TiPdSi in P6̄2m, hexagonal by r²SCAN+SOC => enthalpy of formation -0.84 eV per atom
Cd₅S₃Te₂ in Imm2, orthorhombic by DFT-PBEsol => enthalpy of formation -0.51 eV per atom
La₆SbTe₃S₂ in C2/m, monoclinic by DFT-PBEsol => enthalpy of formation -1.75 eV per atom
HfTiSnS6 in Cm, sheet, 1 layer by r²SCAN+D3(BJ) => enthalpy of formation -1.24 eV per atom
BaSrPt₂Pb₆ in Amm2, orthorhombic by DFT-PBEsol => enthalpy of formation -0.42 eV per atom
Cu₂VS₄ in P4̄2m, tetragonal, two-dimensional crystal, number of layers: 1 by DFT-r2SCAN (remark: doubtful: it includes the strain energy of another functional's geometry) => enthalpy of formation -0.60 eV per atom
PdNiTe in Pnma by DFT-HSE06 (remark: doubtful: it includes the strain energy of another functional's geometry) => enthalpy of formation -0.39 eV per atom
Cd₂SnS₂Se in P3m1, trigonal by PET-OMat-S (machine-learned potential) => enthalpy of formation -0.46 eV per atom
La₃RhAu in Cmcm, orthorhombic by TM (remark: doubtful: it includes the strain energy of another functional's geometry) => enthalpy of formation -0.50 eV per atom
SrBiO₂Cl in P2₁/m, monoclinic by DFT-r2SCAN => enthalpy of formation -2.23 eV per atom
Sc₈Te₇Se₅ in Pm, monoclinic by DFT-r2SCAN => enthalpy of formation -1.50 eV per atom
BiSb3S2Se4 in Pm by PET-OMat-S+D3(BJ) (machine-learned potential) => enthalpy of formation -0.32 eV per atom
MgPd₂Ag₆ in C2/m, monoclinic by DFT-PBEsol => enthalpy of formation -0.17 eV per atom
NiAg₂Cu₄ in Cm, monoclinic by BLYP (remark: doubtful: it includes the strain energy of another functional's geometry) => enthalpy of formation 0.17 eV per atom
Ta3Nb4N7 in Amm2 by DFT-PBEsol => enthalpy of formation -1.33 eV per atom
SrBiCuS2Te in Cmcm by DFT-r2SCAN => enthalpy of formation -0.91 eV per atom
AlGaGeO₅ in Cmc2₁, orthorhombic by DFT-PBEsol => enthalpy of formation -2.22 eV per atom
Bi2S3 in P31c by DFT-r2SCAN (remark: doubtful: it includes the strain energy of another functional's geometry) => enthalpy of formation -0.33 eV per atom [measured: Bi2S3 (bismuthinite, Pnma): formation enthalpy = -143.1 kJ/mol, or -0.2966 eV/atom]
TaNbW₂ in P4/mmm, tetragonal by DFT (LDA) (remark: doubtful: it includes the strain energy of another functional's geometry) => enthalpy of formation -0.05 eV per atom
SiC₂N₄ in Pn3̄m, cubic by DFT-PBEsol (remark: doubtful: two programs disagree under PBEsol) => enthalpy of formation -0.25 eV per atom
Ge₃Sn₅ in I4̄2m, tetragonal by DFT (LDA) (remark: doubtful: it includes the strain energy of another functional's geometry) => enthalpy of formation 0.04 eV per atom
BaTa₂As₂O₁₁ in R3̄m, rhombohedral by DFT-PBEsol => enthalpy of formation -2.28 eV per atom
SrCaTi₂O₆ in I4̄2m, tetragonal by DFT (LDA) (remark: doubtful: it includes the strain energy of another functional's geometry) => enthalpy of formation -3.56 eV per atom
HfPt₄S₄Se₆ in Cm, monoclinic by r²SCAN+D3(BJ)-ATM+SOC (remark: doubtful: it includes the strain energy of another functional's geometry) => enthalpy of formation -0.67 eV per atom